Calculations on the reaction Si(CH3)3(N(C(CH3)(NCH3))(CH3))* → Si(CH3)2(N(C(CH3)(NCH3))(CH3))* + CH3* on Ru(0001) with RPBE//rev-vdW-DF2 (remark: the reactant is unbound in this method, so this means little) yield an ETS − EIS, with the adsorbed reactant as initial state of 0.82 eV.
With r2SCAN+rVV10//rev-vdW-DF2, we obtain for the dissociation of adsorbed Mo(C2H5)Br3 into adsorbed Mo(C2H4)Br3 and H on Mo(110) (remark: the same calculation in rev-vdW-DF2 missed its lab check) an ETS − EIS, with the adsorbed reactant as initial state of 0.65 eV.